Calculated properties

## Ag3Cu3Sn2 [Pmm2], +1% biaxial strain in the (001) plane
GGA-PBEsol results
remark: doubtful
elastic strain energy: 0.852 meV/atom

## ScSbSe2Te, freestanding sheet, biaxial strain ε∥ = +1%
RPBE results
elastic strain energy: 1.381 meV/atom
average in-plane stress (tensile positive): 0.834 N/m

## Cu3Sn [Pmmn], +0.8% biaxial strain in the (001) plane
MACE-MPA-0 (machine-learned potential) results
elastic strain energy: 0.762 meV/atom
avg. in-plane stress (+ = tension): 1.050 GPa

## c-hafnium(IV) nitride, +1% (111) biaxial strain
PET-MAD-S 1.6 (machine-learned potential) results
elastic strain energy: 1.724 meV/atom
avg. in-plane stress (+ = tension): 2.558 GPa